First-principles data

amorphous Zr0.79Hf0.21O2 by r²SCAN+rVV10 (remark: a learned potential made the glass; this method failed its lab check; its conductivities tend to be low) => 100 K thermal conductivity by the Allen-Feldman (AF) method 0.463 W/mK, 150 K thermal conductivity by the Allen-Feldman (AF) method 0.663 W/mK, 200 K thermal conductivity by the Allen-Feldman (AF) method 0.808 W/mK, 250 K thermal conductivity by the Allen-Feldman (AF) method 0.909 W/mK, 400 K thermal conductivity by the Allen-Feldman (AF) method 1.07 W/mK, 500 K thermal conductivity by the Allen-Feldman (AF) method 1.11 W/mK
amorphous Si0.83Ba0.17O1.83 by r²SCAN+rVV10 (remark: a learned potential made the glass; this method failed its lab check; its conductivities tend to be low) => 600 K thermal conductivity by the Allen-Feldman (AF) method 0.843 W/mK
amorphous B–C–N–H (20 at.% B, 12 at.% C, 18 at.% N and 50 at.% H, mass density 1.810 g cm⁻³) by r²SCAN+rVV10 (remark: a learned potential made the glass; the glass is under strong stress; this method failed its lab check; its conductivities tend to be low) => 600 K thermal conductivity by the Allen-Feldman (AF) method 1.34 W/mK
amorphous Si0.45Y0.35B0.2O1.725 by r²SCAN+rVV10 (remark: a learned potential made the glass; this method failed its lab check; its conductivities tend to be low) => 600 K thermal conductivity by the Allen-Feldman (AF) method 0.839 W/mK
amorphous Hf0.4Ta0.23Te0.37O2.115 by r²SCAN+rVV10 (remark: a learned potential made the glass; this method failed its lab check; its conductivities tend to be low) => 100 K thermal conductivity by the Allen-Feldman (AF) method 0.320 W/mK, 150 K thermal conductivity by the Allen-Feldman (AF) method 0.427 W/mK, 200 K thermal conductivity by the Allen-Feldman (AF) method 0.507 W/mK, 250 K thermal conductivity by the Allen-Feldman (AF) method 0.566 W/mK, 400 K thermal conductivity by the Allen-Feldman (AF) method 0.666 W/mK, 500 K thermal conductivity by the Allen-Feldman (AF) method 0.699 W/mK
amorphous Si–C–H (29 at.% Si, 42 at.% C and 29 at.% H, mass density 2.321 g cm⁻³) by r²SCAN+rVV10 (remark: a learned potential made the glass; this method failed its lab check; its conductivities tend to be low) => 100 K thermal conductivity by the Allen-Feldman (AF) method 0.393 W/mK, 150 K thermal conductivity by the Allen-Feldman (AF) method 0.612 W/mK, 200 K thermal conductivity by the Allen-Feldman (AF) method 0.771 W/mK, 250 K thermal conductivity by the Allen-Feldman (AF) method 0.884 W/mK, 400 K thermal conductivity by the Allen-Feldman (AF) method 1.07 W/mK, 500 K thermal conductivity by the Allen-Feldman (AF) method 1.13 W/mK
amorphous Sn0.74Si0.1Al0.09W0.07O2.025 by r²SCAN+rVV10 (remark: a learned potential made the glass; this method failed its lab check; its conductivities tend to be low) => 100 K thermal conductivity by the Allen-Feldman (AF) method 0.376 W/mK, 150 K thermal conductivity by the Allen-Feldman (AF) method 0.497 W/mK, 200 K thermal conductivity by the Allen-Feldman (AF) method 0.580 W/mK, 250 K thermal conductivity by the Allen-Feldman (AF) method 0.638 W/mK, 400 K thermal conductivity by the Allen-Feldman (AF) method 0.732 W/mK, 500 K thermal conductivity by the Allen-Feldman (AF) method 0.761 W/mK
amorphous C60H23O8Si9 (mass density 2.259 g cm⁻³) by r²SCAN+rVV10 (remark: a learned potential made the glass; this method failed its lab check; its conductivities tend to be low) => 600 K thermal conductivity by the Allen-Feldman (AF) method 1.52 W/mK
amorphous Si–C–H (23 at.% Si, 70 at.% C and 7 at.% H, mass density 2.629 g cm⁻³) by r²SCAN+rVV10 (remark: a learned potential made the glass; this method failed its lab check; its conductivities tend to be low) => 600 K thermal conductivity by the Allen-Feldman (AF) method 1.47 W/mK
amorphous In0.56W0.17Al0.15Si0.12O1.815 by r²SCAN+rVV10 (remark: a learned potential made the glass; this method failed its lab check; its conductivities tend to be low) => 600 K thermal conductivity by the Allen-Feldman (AF) method 0.707 W/mK
amorphous Ge50Se42Si8 by r²SCAN+rVV10 (remark: a learned potential made the glass; this method failed its lab check; its conductivities tend to be low) => 600 K thermal conductivity by the Allen-Feldman (AF) method 0.227 W/mK
amorphous La49Hf31Al20 oxide by r²SCAN+rVV10 (remark: a learned potential made the glass; this method failed its lab check; its conductivities tend to be low) => 100 K thermal conductivity by the Allen-Feldman (AF) method 0.395 W/mK, 150 K thermal conductivity by the Allen-Feldman (AF) method 0.532 W/mK, 200 K thermal conductivity by the Allen-Feldman (AF) method 0.629 W/mK, 250 K thermal conductivity by the Allen-Feldman (AF) method 0.696 W/mK, 400 K thermal conductivity by the Allen-Feldman (AF) method 0.800 W/mK, 500 K thermal conductivity by the Allen-Feldman (AF) method 0.831 W/mK